NiAl (nickel monoaluminide) (space group Pm-3m), vacancy-mediated migration of Pd, substituting for Al, as a complex with a vacant Al site; PBEsol on r²SCAN geometries (remark: the same calculation in r2SCAN missed its lab check; an upper bound); diffusion activation energy at constant vacancy concentration 2.03 eV